Relaxed structures from a DFT study of interstitial O near the interface of HfO2 on Si(001)

They can include metastable forms and reference structures, such as a clean host or a free molecule. Learned potentials proposed many of the starting structures, and made any amorphous part.

A periodic cell (H4Hf39O91Si104, charge -1, net moment 1 μB), relaxed in r2SCAN:
238
Lattice="10.8885 0 0 0 10.8885 0 -0.3885 -0.5417 31.6355" pbc="T T T"
O 1.281 9.38 0.139
O 1.154 4.179 0.284
Si 7.618 8.419 0.369
Si 0.107 10.508 0.36
Si 5.326 10.742 0.384
Si 2.375 3.111 0.534
Si 10.837 5.235 0.63
Si 7.407 3.214 0.716
Si 5.79 5.006 0.706
Si 2.347 8.254 0.663
Si 1.184 1.348 1.642
Si 9.285 9.523 1.683
Si 6.486 1.375 1.812
Si 3.881 9.546 1.842
Si 9.258 4.074 1.896
Si 3.934 4.151 1.92
Si 6.652 6.835 1.873
Si 1.096 6.792 1.955
Si 7.962 0.025 3.088
Si 2.498 0.054 3.143
Si 10.677 2.645 3.111
Si 5.232 8.168 3.197
Si 10.581 8.194 3.186
Si 5.173 2.695 3.262
Si 2.54 5.488 3.256
Si 8.001 5.51 3.273
Si 9.301 1.354 4.515
Si 1.135 4.06 4.501
Si 1.106 9.567 4.5
Si 6.609 9.56 4.5
Si 3.818 1.357 4.599
Si 6.577 4.105 4.555
Si 9.327 6.847 4.633
Si 3.86 6.856 4.601
Si 5.233 0 5.894
Si 10.641 0.01 5.898
Si 2.467 2.741 5.92
Si 7.95 2.732 5.889
Si 10.702 5.441 5.904
Si 5.211 5.462 5.928
Si 2.463 8.214 5.903
Si 7.927 8.213 5.919
Si 9.31 4.099 7.249
Si 1.102 1.384 7.258
Si 6.577 1.375 7.267
Si 3.834 4.102 7.285
Si 1.14 6.819 7.285
Si 6.571 6.845 7.265
Si 3.851 9.549 7.255
Si 9.286 9.553 7.288
Si 2.488 0.035 8.588
Si 5.204 2.734 8.63
Si 10.651 2.746 8.627
Si 7.947 5.478 8.587
Si 5.193 8.182 8.626
Si 10.64 8.177 8.634
Si 7.924 0.02 8.657
Si 2.489 5.463 8.666
Si 6.584 4.134 9.941
Si 1.137 9.567 9.943
Si 3.815 1.375 9.99
Si 9.296 1.402 9.995
Si 1.108 4.091 10.02
Si 3.865 6.823 10.014
Si 9.275 6.812 10
Si 6.53 9.543 10.008
Si 10.688 0.04 11.322
Si 7.936 2.802 11.31
Si 2.483 8.221 11.307
Si 5.155 0.022 11.368
Si 2.472 2.724 11.386
Si 5.237 5.442 11.357
Si 10.631 5.457 11.376
Si 7.868 8.141 11.355
Si 6.521 1.485 12.615
Si 1.157 6.846 12.647
Si 9.283 9.544 12.581
Si 3.882 4.072 12.713
Si 1.116 1.371 12.787
Si 9.254 4.116 12.768
Si 6.541 6.781 12.801
Si 3.793 9.535 12.752
Si 7.909 0.098 13.816
Si 10.611 8.177 13.937
Si 2.569 5.517 13.99
Si 5.227 2.745 14.147
Si 10.641 2.776 14.127
Si 5.112 8.143 14.122
Si 2.473 0.002 14.182
Si 7.895 5.42 14.217
Si 6.564 9.652 15.111
Si 9.129 1.392 15.328
Si 1.194 4.223 15.341
Si 9.355 6.838 15.41
Si 1.037 9.448 15.402
Si 3.904 1.34 15.534
Si 3.803 6.775 15.598
Si 6.489 4.108 15.666
Si 7.964 8.417 16.441
Si 10.243 -0.256 16.508
Si 2.716 3.051 16.7
Si 0.253 5.91 16.691
Si 1.895 7.669 16.669
Si 7.584 2.384 16.848
Si 4.945 5.27 17.139
O 9.068 9.542 17.152
O 6.525 1.237 17.412
O 6.922 7.674 17.393
Si 5.04 0.544 17.503
O 3.817 4.061 17.471
O 1.764 2.351 17.784
O 10.597 0.339 17.995
H 8.378 2.915 17.983
H 2.162 8.074 18.068
O -0.03 5.341 18.179
O 5.128 9.907 18.169
O 5.444 5.92 18.565
O 4.08 1.181 18.69
Hf 5.926 8.015 19.119
Hf 1.073 1.364 19.328
Hf 9.296 10.178 19.27
O 7.744 8.966 19.473
O 1.806 10.249 19.537
O 6.067 3.314 19.664
O 8.601 6.092 19.745
O 3.899 7.996 19.712
O 10.585 2.75 19.775
O 8.177 0.861 19.897
Hf 10.164 4.765 19.943
Hf 3.783 10.242 19.932
O 10.28 8.639 20.033
Hf 4.227 3.029 20.295
O 2.797 4.495 20.423
Hf 6.918 4.924 20.529
O 2.256 2.072 20.743
O 8.578 3.737 20.697
O 10.58 0.276 20.782
O 5.541 9.502 20.835
O 6.608 7.138 20.919
O 4.707 0.986 21.018
Hf 6.655 0.355 21.126
Hf 3.411 6.481 21.074
Hf 8.625 7.713 21.059
O 5.005 5.005 21.279
Hf 9.32 1.984 21.357
O 0.573 5.085 21.413
Hf 0.952 9.46 21.378
O 1.636 7.523 21.491
O 2.844 10.227 21.81
O 8.002 9.828 21.882
O 7.38 1.876 22.197
Hf 1.861 3.609 22.192
O 9.276 6.067 22.269
O 4.087 2.879 22.423
O 10.257 8.356 22.422
O 4.344 7.498 22.469
O -0.108 2.73 22.551
O 7.062 4.709 22.605
Hf 5.872 8.602 22.754
O 3.068 5.306 22.912
Hf 0.31 6.535 22.884
Hf 3.733 0.782 23.011
O 5.819 -0.054 23.148
Hf 5.159 4.422 23.334
O 7.762 7.897 23.265
O 9.217 0.78 23.43
O 2.053 1.817 23.422
Hf 9.208 9.631 23.546
O 0.477 10.191 23.52
O 0.941 4.899 24.04
Hf 7.991 5.926 23.978
Hf 0.249 1.401 24.137
Hf 7.212 1.403 24.231
O 1.639 7.584 24.283
O 3.278 10.114 24.337
O 5.843 6.005 24.434
O 6.165 3.001 24.597
O 10.013 6.623 24.739
O 5.426 8.649 24.753
Hf 2.686 5.926 24.895
O 3.79 4.187 25.1
O 4.263 1.304 25.157
O 8.67 4.392 25.188
Hf 1.609 9.437 25.249
O 0.405 2.829 25.521
O 8.863 9.529 25.489
O 6.582 0.153 25.688
Hf -0.261 4.765 25.748
O 0.925 0.397 25.832
O 8.506 1.666 25.775
Hf 4.722 10.259 25.828
O 7.728 6.88 25.871
Hf 5.781 7.19 26.156
Hf 4.388 2.859 26.382
O 3.739 6.846 26.384
O 1.506 5.641 26.523
Hf 9.432 7.717 26.523
O 0.357 8.656 26.721
Hf 7.877 3.321 26.831
O 3.044 9.413 26.812
O 5.966 4.146 26.905
O 6.119 9.009 27.148
Hf 7.966 -0.154 27.173
O 9.89 3.423 27.336
Hf 0.514 1.806 27.367
O 2.552 2.717 27.359
O 9.978 5.997 27.476
O 4.484 0.381 27.83
O 9.853 0.469 27.79
O 7.072 1.706 27.881
Hf 2.428 6.706 28.082
O 8.901 8.9 28.09
O 6.16 6.666 28.164
O 1.434 0.222 28.59
O 3.736 5.308 28.637
O 7.903 4.305 28.732
Hf -0.104 9.724 28.657
O 4.759 2.936 28.82
Hf 3.1 9.926 28.76
Hf 5.906 4.821 28.873
Hf 10.18 4.652 29.001
O 1.625 8.472 28.986
O 6.935 -0.461 29.108
O 0.587 2.996 29.106
Hf 2.562 3.653 29.148
Hf 5.66 1.138 29.196
O 1.274 5.41 29.159
Hf 6.288 8.458 29.168
O 4.3 8.378 29.252
O 7.504 7.402 30.491
O 10.14 10.24 30.481
O 4.435 -0.031 30.577
O 2.779 2.474 30.761
O 5.34 4.886 30.787
H 7.234 2.334 30.873
O 9.788 5.175 30.882
H 2.612 7.018 31.158
O 6.055 9.044 31.575

A periodic cell (H4Hf39O91Si104), relaxed in r2SCAN:
238
Lattice="10.8885 0 0 0 10.8885 0 -0.3885 -0.5417 31.6355" pbc="T T T"
O 1.352 9.327 0.156
O 1.22 4.131 0.271
Si 7.658 8.358 0.367
Si 0.182 10.454 0.404
Si 5.383 10.697 0.429
Si 2.429 3.048 0.531
Si 7.473 3.155 0.723
Si 5.851 4.946 0.719
Si 0.005 5.166 0.658
Si 2.418 8.196 0.674
Si 1.264 1.286 1.67
Si 9.352 9.442 1.684
Si 6.571 1.312 1.837
Si 9.331 3.992 1.92
Si 4.003 4.07 1.92
Si 6.727 6.764 1.883
Si 3.957 9.472 1.869
Si 1.174 6.721 1.964
Si 8.047 -0.052 3.097
Si 10.755 2.569 3.136
Si 2.58 -0.014 3.166
Si 5.312 8.09 3.212
Si 10.657 8.121 3.193
Si 5.249 2.627 3.276
Si 2.619 5.41 3.261
Si 8.08 5.441 3.286
Si 9.389 1.264 4.53
Si 1.224 3.981 4.515
Si 1.188 9.491 4.51
Si 6.703 9.476 4.506
Si 3.908 1.28 4.618
Si 6.66 4.03 4.565
Si 3.948 6.769 4.61
Si 9.416 6.768 4.645
Si 5.331 -0.086 5.893
Si 10.732 -0.072 5.916
Si 8.038 2.648 5.891
Si 2.556 2.661 5.941
Si 5.301 5.381 5.943
Si 10.793 5.361 5.913
Si 2.555 8.132 5.904
Si 8.02 8.132 5.933
Si 9.407 4.007 7.248
Si 3.957 9.461 7.25
Si 1.196 1.295 7.279
Si 6.676 1.279 7.265
Si 3.933 4.017 7.302
Si 1.242 6.733 7.287
Si 6.668 6.757 7.279
Si 9.387 9.464 7.304
Si 2.602 -0.06 8.588
Si 5.306 2.628 8.627
Si 10.743 2.665 8.641
Si 8.051 5.38 8.589
Si 5.289 8.097 8.633
Si 10.754 8.087 8.64
Si 8.026 -0.066 8.665
Si 2.589 5.383 8.678
Si 6.697 4.011 9.928
Si 1.277 9.459 9.947
Si 3.916 1.282 9.997
Si 9.396 1.312 10.009
Si 1.212 4.007 10.03
Si 3.967 6.741 10.031
Si 9.398 6.704 9.992
Si 6.635 9.453 10.01
Si -0.047 -0.044 11.287
Si 8.037 2.706 11.342
Si 5.335 5.308 11.315
Si 7.993 8.036 11.32
Si 5.257 -0.072 11.369
Si 2.571 2.635 11.392
Si -0.136 5.371 11.401
Si 2.597 8.124 11.366
Si 9.463 9.428 12.498
Si 6.601 1.384 12.632
Si 3.972 3.989 12.716
Si 6.681 6.608 12.708
Si 1.274 6.734 12.724
Si 1.226 1.282 12.802
Si 9.396 4.012 12.788
Si 3.923 9.458 12.791
Si 8.115 -0.003 13.674
Si 5.271 7.938 13.999
Si -0.167 8.112 13.963
Si 2.675 5.374 14.086
Si 2.579 -0.051 14.222
Si -0.123 2.675 14.182
Si 5.289 2.669 14.156
Si 8.029 5.325 14.196
Si 6.885 9.364 14.841
Si 9.206 1.269 15.297
Si 9.496 6.722 15.422
Si 1.127 9.41 15.437
Si 1.28 4.109 15.512
Si 3.861 1.426 15.607
Si 6.602 4.023 15.614
Si 3.957 6.712 15.601
O 5.9 10.317 15.717
Si 8.156 8.307 16.421
Si 2.02 7.614 16.642
Si 10.324 10.591 16.566
Si 0.359 5.871 16.725
Si 7.669 2.301 16.81
Si 2.848 3.061 16.926
Si 5.35 0.245 16.964
Si 5.149 5.231 17.105
O 9.164 9.486 17.203
O 6.916 7.805 17.304
O 6.569 1.23 17.476
O 4.008 4.082 17.595
H 8.467 2.846 17.938
O 10.582 0.433 18.024
H 2.239 8.037 18.043
O 4.921 10.028 18.087
O -0.001 5.434 18.239
O 2.339 2.386 18.331
O 5.758 5.809 18.515
Hf 5.954 8.057 19.053
Hf 9.21 10.263 19.319
O 7.694 9.024 19.432
Hf 0.975 1.426 19.482
O 3.889 7.923 19.602
O 1.64 10.32 19.582
O 10.549 2.864 19.793
Hf 3.634 10.019 19.785
O 8.068 0.928 19.902
O 8.573 6.189 19.853
O 4.288 1.097 20.014
O 5.947 3.05 20.044
Hf 10.102 4.891 19.976
Hf 3.914 3.206 20.217
O 10.09 8.778 20.318
Hf 6.811 4.993 20.448
O 2.452 4.593 20.505
O 8.485 3.813 20.659
O 6.503 7.157 20.743
O 5.467 9.754 20.675
O 10.46 0.411 20.802
Hf 6.228 0.928 20.799
O 4.792 5.098 21.049
O 2.045 1.999 21.097
Hf 3.313 6.645 21.157
Hf 8.365 7.884 21.19
Hf 9.187 2.047 21.394
Hf 0.82 9.613 21.513
O 0.322 5.306 21.561
O 1.494 7.68 21.593
O 2.913 10.1 21.704
O 7.604 9.94 21.911
O 7.29 1.985 22.194
O 4.006 2.933 22.258
Hf 1.643 3.841 22.308
O 4.408 7.693 22.344
O 9.117 6.38 22.431
O 6.879 4.985 22.498
O -0.248 2.857 22.579
O 5.232 0.522 22.678
Hf 3.188 0.92 22.767
Hf 5.68 9.147 22.78
O 3.016 5.474 22.949
O 10.151 8.761 22.859
Hf 0.141 6.794 23.016
Hf 5.001 4.57 23.232
O 1.023 -0.226 23.309
O 7.394 7.996 23.258
O 9.187 0.812 23.424
O 2.014 2.29 23.707
Hf 8.601 9.792 23.737
Hf 7.82 6.04 24.032
Hf 0.18 1.513 24.114
Hf 6.779 1.524 24.11
O 0.849 5.074 24.077
O 5.97 3.281 24.398
O 1.619 7.767 24.36
O 3.284 -0.197 24.518
O 5.714 6.029 24.528
O 6.658 10.389 24.457
O 4.941 8.629 24.771
O 9.92 6.688 24.854
Hf 2.604 6.031 24.966
O 3.653 4.279 25.105
O 8.533 4.451 25.23
Hf 1.644 9.618 25.28
O 5.13 1.377 25.62
O 0.236 2.896 25.563
O 8.854 9.652 25.724
O 0.712 0.438 25.824
O 7.987 1.548 25.788
Hf 10.504 4.839 25.787
O 7.638 7.082 25.852
Hf 4.772 10.315 25.913
Hf 5.661 7.294 26.111
Hf 4.372 3.032 26.424
O 3.651 6.864 26.506
O 1.4 5.695 26.564
Hf 9.396 7.804 26.587
O 0.336 8.742 26.745
O 3.045 9.521 26.802
Hf 7.794 3.318 26.87
O 5.938 4.219 26.904
O 6.218 9.231 27.064
Hf 8.002 -0.101 27.331
Hf 0.472 1.858 27.383
O 2.498 2.729 27.358
O 9.77 3.415 27.38
O 9.882 6.026 27.528
O 9.811 0.529 27.89
O 4.488 0.352 27.959
O 7.094 1.732 28.045
Hf 2.33 6.697 28.137
O 6.108 6.761 28.118
O 8.885 8.928 28.231
O 1.43 0.249 28.569
O 3.672 5.315 28.696
Hf -0.073 9.748 28.695
O 4.729 2.98 28.765
O 7.821 4.356 28.761
Hf 3.119 9.955 28.822
Hf 5.854 4.919 28.889
Hf 10.087 4.657 29.038
O 1.638 8.489 29.01
O 0.527 3.005 29.115
O 6.928 -0.416 29.205
Hf 2.503 3.646 29.172
O 1.195 5.397 29.2
Hf 6.364 8.504 29.189
Hf 5.628 1.195 29.297
O 4.378 8.466 29.255
O 7.495 7.344 30.472
O 10.219 10.234 30.532
O 4.441 -0.024 30.667
O 2.796 2.416 30.729
O 5.36 4.856 30.806
H 7.295 2.277 30.879
O 9.779 5.117 30.941
H 2.678 6.979 31.151
O 6.11 9.005 31.571

A periodic cell (H4Hf39O91Si104, charge -2), relaxed in r2SCAN:
238
Lattice="10.8885 0 0 0 10.8885 0 -0.3885 -0.5417 31.6355" pbc="T T T"
O 6.555 9.679 0.026
O 1.348 9.416 0.142
O 1.181 4.202 0.308
Si 7.67 8.461 0.393
Si 0.144 10.51 0.361
Si 2.392 3.121 0.544
Si 5.438 10.83 0.458
Si 10.853 5.251 0.629
Si 5.833 5.016 0.713
Si 2.413 8.288 0.669
Si 7.461 3.234 0.753
Si 1.208 1.362 1.653
Si 9.343 9.534 1.718
Si 3.945 9.589 1.847
Si 6.568 1.419 1.908
Si 9.297 4.101 1.933
Si 3.974 4.155 1.922
Si 1.138 6.817 1.941
Si 6.688 6.858 1.876
Si 8.031 0.04 3.138
Si 10.715 2.662 3.135
Si 2.538 0.072 3.152
Si 2.576 5.504 3.25
Si 5.271 8.192 3.207
Si 10.636 8.205 3.207
Si 5.21 2.729 3.305
Si 8.031 5.539 3.294
Si 1.177 4.081 4.513
Si 1.153 9.586 4.519
Si 6.651 9.574 4.524
Si 3.849 1.376 4.619
Si 9.354 1.373 4.556
Si 6.612 4.138 4.587
Si 3.895 6.873 4.605
Si 9.366 6.867 4.652
Si 5.266 0.016 5.912
Si 10.69 0.024 5.928
Si 2.5 2.761 5.942
Si 7.985 2.751 5.912
Si 10.736 5.454 5.92
Si 2.502 8.227 5.918
Si 7.965 8.229 5.943
Si 5.242 5.488 5.952
Si 1.139 1.404 7.286
Si 6.61 1.392 7.285
Si 3.868 4.12 7.307
Si 9.344 4.115 7.269
Si 1.174 6.835 7.3
Si 6.604 6.864 7.29
Si 3.884 9.564 7.274
Si 9.323 9.57 7.311
Si 2.522 0.051 8.61
Si 7.978 5.49 8.608
Si 5.222 8.198 8.649
Si 7.954 0.033 8.676
Si 5.237 2.748 8.651
Si 10.675 2.758 8.651
Si 2.518 5.478 8.685
Si 10.674 8.189 8.653
Si 3.853 1.384 10.011
Si 9.316 1.414 10.021
Si 1.136 4.102 10.036
Si 6.615 4.147 9.965
Si 3.893 6.838 10.036
Si 9.306 6.824 10.018
Si 1.165 9.585 9.963
Si 6.56 9.556 10.029
Si 10.706 0.048 11.342
Si 7.948 2.805 11.344
Si 2.513 8.243 11.328
Si 5.186 0.028 11.396
Si 2.503 2.734 11.396
Si 5.265 5.454 11.376
Si 10.657 5.465 11.392
Si 7.894 8.149 11.372
Si 9.289 9.564 12.606
Si 6.523 1.495 12.662
Si 3.902 4.088 12.725
Si 1.176 6.869 12.654
Si 1.149 1.377 12.79
Si 9.278 4.121 12.783
Si 6.565 6.791 12.822
Si 3.827 9.542 12.788
Si 7.924 0.109 13.855
Si 10.619 8.182 13.946
Si 2.6 5.55 13.985
Si 10.693 2.795 14.122
Si 2.5 0.021 14.201
Si 5.192 2.738 14.186
Si 7.907 5.412 14.232
Si 5.147 8.139 14.16
Si 6.586 9.659 15.191
Si 9.206 1.402 15.322
Si 1.256 4.238 15.323
Si 9.388 6.814 15.419
Si 1.07 9.439 15.394
Si 3.875 1.343 15.635
Si 3.837 6.754 15.636
Si 6.497 4.086 15.674
Si 8.015 8.381 16.445
Si 10.29 -0.265 16.509
Si 0.28 5.892 16.683
Si 1.915 7.658 16.668
Si 5.506 0.055 16.845
Si 7.649 2.376 16.819
Si 2.675 3.055 16.758
O 9.112 9.529 17.136
Si 4.968 5.214 17.192
O 6.611 1.187 17.328
O 6.911 7.705 17.383
O 3.821 4.019 17.551
O 1.495 2.581 17.732
O 10.642 0.331 17.989
H 8.376 2.91 17.994
H 2.157 8.079 18.064
O 5.101 9.989 18.136
O -0.049 5.347 18.165
O 5.532 5.866 18.587
O 3.332 1.22 18.888
Hf 5.924 8.011 19.138
Hf 1.201 1.328 19.274
Hf 9.329 10.172 19.26
O 7.745 8.987 19.456
O 1.72 10.105 19.525
O 3.903 7.919 19.631
O 5.906 3.304 19.723
O 8.561 6.063 19.745
O 10.597 2.715 19.774
Hf 3.714 10.271 19.828
O 8.174 0.841 19.854
Hf 10.142 4.707 19.91
O 10.253 8.594 20.016
Hf 4.035 2.847 20.136
O 2.826 4.464 20.443
Hf 6.846 4.9 20.517
O 8.528 3.697 20.631
O 5.496 9.503 20.747
O 10.562 0.238 20.772
O 4.69 0.963 20.911
O 2.076 2.076 20.911
O 6.602 7.178 20.929
Hf 8.613 7.688 21.032
Hf 6.633 0.343 21.054
Hf 3.406 6.483 21.067
Hf 9.331 1.965 21.313
O 0.536 5.062 21.393
O 5.029 5.208 21.383
Hf 0.931 9.434 21.357
O 1.595 7.499 21.494
O 2.808 10.257 21.754
O 7.913 9.809 21.893
O 7.361 1.842 22.154
Hf 1.828 3.614 22.235
O 9.239 6.056 22.271
O 4.076 2.86 22.37
O 4.257 7.614 22.436
O 10.215 8.345 22.41
O -0.167 2.723 22.587
O 7.054 4.643 22.604
Hf 5.84 8.628 22.704
Hf 3.681 0.792 22.949
O 3.052 5.319 22.92
Hf 0.271 6.52 22.864
O 5.727 -0.049 23.086
Hf 5.121 4.408 23.295
O 7.722 7.893 23.291
O 9.183 0.742 23.41
O 2.035 1.834 23.502
Hf 9.155 9.603 23.533
O 0.448 10.172 23.525
Hf 7.936 5.916 23.949
O 0.907 4.885 24.025
Hf 0.211 1.379 24.13
Hf 7.186 1.399 24.176
O 1.601 7.564 24.285
O 3.218 10.141 24.319
O 5.792 6.003 24.404
O 6.197 3.007 24.673
O 9.975 6.611 24.735
O 5.371 8.632 24.729
Hf 2.658 5.905 24.876
O 4.275 1.306 25.141
O 3.748 4.154 25.071
O 8.637 4.381 25.147
Hf 1.565 9.423 25.216
O 0.361 2.808 25.523
O 8.867 9.498 25.491
O 6.59 0.082 25.573
O 8.483 1.643 25.736
Hf -0.315 4.732 25.723
O 0.872 0.368 25.844
Hf 4.701 10.264 25.773
O 7.679 6.835 25.887
Hf 5.735 7.189 26.136
Hf 4.362 2.855 26.371
O 3.696 6.796 26.396
O 1.454 5.583 26.493
Hf 9.391 7.687 26.504
Hf 7.785 3.322 26.745
O 0.333 8.616 26.735
O 3.039 9.36 26.766
O 5.888 4.213 26.888
Hf 7.926 -0.154 27.108
O 6.124 9.026 27.117
O 9.803 3.383 27.314
Hf 0.459 1.786 27.352
O 2.506 2.7 27.351
O 9.94 5.962 27.462
O 4.434 0.373 27.807
O 9.81 0.437 27.79
O 6.961 1.714 27.751
Hf 2.3 6.635 28.036
O 8.852 8.863 28.09
O 6.083 6.707 28.183
O 1.396 0.189 28.582
Hf -0.146 9.698 28.634
O 7.836 4.3 28.694
O 3.653 5.318 28.682
Hf 3.064 9.885 28.671
O 4.713 2.95 28.796
Hf 5.847 4.846 28.852
Hf 10.08 4.601 28.976
O 1.635 8.415 28.961
O 6.96 -0.399 29.064
O 0.517 2.96 29.097
Hf 2.498 3.629 29.136
O 1.182 5.361 29.142
Hf 6.368 8.512 29.145
Hf 5.613 1.147 29.158
O 4.42 8.615 29.4
O 7.539 7.45 30.513
O 10.142 10.195 30.486
O 4.601 0.179 30.723
O 2.748 2.469 30.751
O 5.364 4.875 30.793
H 7.303 2.326 30.926
O 9.759 5.129 30.884
H 2.67 7.044 31.164

A periodic cell (H4Hf39O91Si104, charge -1, net moment 1 μB), relaxed in r2SCAN:
238
Lattice="10.8885 0 0 0 10.8885 0 -0.3885 -0.5417 31.6355" pbc="T T T"
O 6.547 9.675 0.023
O 1.342 9.416 0.144
O 1.175 4.201 0.311
Si 7.665 8.461 0.391
Si 0.139 10.512 0.359
Si 5.425 10.823 0.446
Si 2.39 3.124 0.541
Si 10.849 5.252 0.627
Si 7.455 3.235 0.748
Si 5.827 5.018 0.712
Si 2.406 8.286 0.665
Si 1.204 1.364 1.648
Si 9.337 9.536 1.714
Si 3.938 9.587 1.843
Si 6.556 1.418 1.894
Si 9.291 4.102 1.929
Si 3.969 4.158 1.921
Si 1.132 6.818 1.939
Si 6.683 6.859 1.874
Si 8.022 0.042 3.129
Si 2.533 0.073 3.146
Si 10.71 2.663 3.129
Si 2.571 5.506 3.247
Si 5.266 8.193 3.203
Si 10.63 8.207 3.202
Si 5.206 2.73 3.298
Si 8.026 5.54 3.29
Si 9.347 1.375 4.546
Si 1.171 4.083 4.506
Si 1.147 9.588 4.512
Si 6.645 9.577 4.516
Si 3.844 1.378 4.611
Si 6.607 4.138 4.58
Si 3.89 6.876 4.6
Si 9.361 6.869 4.645
Si 5.26 0.019 5.905
Si 10.684 0.027 5.92
Si 2.495 2.763 5.935
Si 7.98 2.753 5.906
Si 5.237 5.49 5.945
Si 10.731 5.457 5.914
Si 2.497 8.23 5.913
Si 7.96 8.232 5.936
Si 1.134 1.406 7.277
Si 6.604 1.395 7.276
Si 3.862 4.123 7.296
Si 9.34 4.119 7.261
Si 1.168 6.837 7.291
Si 6.599 6.867 7.281
Si 3.879 9.567 7.266
Si 9.317 9.574 7.302
Si 2.516 0.052 8.606
Si 5.232 2.753 8.643
Si 10.672 2.762 8.645
Si 7.973 5.493 8.603
Si 5.219 8.203 8.642
Si 10.669 8.193 8.648
Si 7.948 0.037 8.67
Si 2.513 5.481 8.679
Si 3.847 1.39 10.001
Si 9.311 1.418 10.01
Si 1.132 4.107 10.028
Si 6.607 4.151 9.956
Si 3.888 6.843 10.023
Si 9.3 6.83 10.009
Si 1.157 9.588 9.956
Si 6.556 9.56 10.02
Si 10.699 0.053 11.339
Si 7.944 2.81 11.338
Si 2.508 8.243 11.323
Si 5.18 0.032 11.391
Si 2.498 2.738 11.395
Si 5.26 5.463 11.371
Si 10.651 5.47 11.39
Si 7.891 8.156 11.373
Si 6.521 1.497 12.649
Si 1.172 6.869 12.648
Si 9.289 9.565 12.603
Si 3.9 4.093 12.714
Si 1.142 1.381 12.782
Si 9.271 4.128 12.774
Si 6.562 6.796 12.814
Si 3.82 9.548 12.775
Si 7.925 0.114 13.867
Si 2.597 5.549 13.996
Si 10.622 8.187 13.953
Si 10.68 2.794 14.121
Si 2.491 0.022 14.199
Si 5.202 2.749 14.182
Si 7.9 5.418 14.235
Si 5.138 8.146 14.159
Si 6.565 9.673 15.18
Si 9.199 1.412 15.333
Si 1.226 4.247 15.312
Si 9.382 6.819 15.409
Si 1.067 9.445 15.404
Si 3.874 1.356 15.6
Si 3.832 6.766 15.633
Si 6.495 4.095 15.675
Si 10.285 -0.256 16.525
Si 8.002 8.395 16.466
Si 0.278 5.905 16.709
Si 1.92 7.673 16.685
Si 7.647 2.392 16.837
Si 2.663 3.063 16.768
Si 5.498 0.068 16.866
O 9.099 9.537 17.131
Si 4.963 5.227 17.189
O 6.604 1.199 17.32
O 6.882 7.706 17.362
O 3.803 4.042 17.516
O 1.484 2.556 17.709
O 10.636 0.327 18.003
H 8.372 2.917 18.014
H 2.174 8.092 18.079
O 5.091 9.996 18.132
O -0.047 5.344 18.177
O 5.521 5.87 18.581
O 3.34 1.238 18.904
Hf 5.921 8 19.158
Hf 1.206 1.329 19.296
Hf 9.326 10.171 19.283
O 7.751 8.965 19.435
O 1.725 10.113 19.533
O 3.904 7.918 19.637
O 5.913 3.303 19.702
O 8.556 6.054 19.739
O 10.602 2.717 19.779
Hf 3.717 10.278 19.848
O 8.17 0.841 19.856
Hf 10.139 4.708 19.937
O 10.259 8.59 20.022
Hf 4.052 2.853 20.182
O 2.822 4.457 20.442
Hf 6.854 4.89 20.527
O 8.533 3.688 20.643
O 5.506 9.496 20.744
O 10.568 0.24 20.777
O 4.697 0.956 20.931
O 2.076 2.073 20.927
O 6.602 7.162 20.928
Hf 8.617 7.683 21.039
Hf 6.639 0.338 21.072
Hf 3.404 6.47 21.075
Hf 9.337 1.958 21.327
O 0.546 5.057 21.406
O 5.027 5.178 21.376
Hf 0.938 9.427 21.371
O 1.601 7.495 21.496
O 2.817 10.249 21.764
O 7.947 9.798 21.864
O 7.366 1.841 22.163
Hf 1.827 3.609 22.255
O 9.246 6.048 22.259
O 4.078 2.853 22.386
O 4.265 7.6 22.438
O 10.224 8.337 22.415
O -0.166 2.721 22.596
O 7.059 4.641 22.607
Hf 5.841 8.618 22.715
O 3.056 5.315 22.924
Hf 0.279 6.516 22.874
Hf 3.686 0.784 22.975
O 5.75 -0.067 23.089
Hf 5.129 4.404 23.308
O 7.73 7.889 23.278
O 9.187 0.736 23.408
O 2.035 1.823 23.51
Hf 9.165 9.599 23.534
O 0.453 10.166 23.528
O 0.914 4.878 24.031
Hf 7.946 5.912 23.953
Hf 0.211 1.373 24.144
Hf 7.194 1.396 24.189
O 1.607 7.56 24.287
O 3.228 10.128 24.327
O 5.801 6.001 24.404
O 6.197 3.003 24.671
O 9.978 6.605 24.731
O 5.38 8.627 24.732
Hf 2.664 5.902 24.885
O 4.282 1.297 25.139
O 3.755 4.151 25.076
O 8.642 4.377 25.151
Hf 1.572 9.417 25.229
O 0.369 2.804 25.531
O 8.873 9.496 25.49
O 6.594 0.082 25.585
O 8.494 1.642 25.739
Hf -0.309 4.728 25.73
O 0.877 0.361 25.849
Hf 4.708 10.254 25.786
O 7.686 6.837 25.88
Hf 5.742 7.181 26.142
Hf 4.369 2.848 26.374
O 3.702 6.798 26.397
O 1.459 5.586 26.499
Hf 9.397 7.685 26.508
O 0.341 8.608 26.74
Hf 7.795 3.321 26.756
O 3.041 9.361 26.779
O 5.896 4.208 26.89
Hf 7.937 -0.157 27.115
O 6.121 9.018 27.119
O 9.812 3.383 27.319
Hf 0.468 1.784 27.361
O 2.515 2.698 27.353
O 9.943 5.96 27.463
O 4.441 0.373 27.807
O 9.817 0.436 27.793
O 6.971 1.711 27.757
Hf 2.309 6.641 28.042
O 8.858 8.864 28.089
O 6.098 6.7 28.182
O 1.402 0.189 28.589
Hf -0.138 9.697 28.639
O 7.842 4.296 28.699
O 3.661 5.32 28.679
Hf 3.072 9.888 28.688
O 4.72 2.948 28.798
Hf 5.854 4.841 28.854
Hf 10.09 4.603 28.98
O 1.638 8.421 28.971
O 6.96 -0.406 29.067
O 0.527 2.963 29.1
Hf 2.507 3.633 29.136
O 1.19 5.366 29.146
Hf 6.366 8.505 29.146
Hf 5.62 1.145 29.158
O 4.416 8.591 29.394
O 7.539 7.447 30.514
O 10.138 10.199 30.486
O 4.579 0.156 30.703
O 2.754 2.474 30.755
O 5.359 4.878 30.794
H 7.298 2.331 30.921
O 9.758 5.134 30.885
H 2.665 7.041 31.163
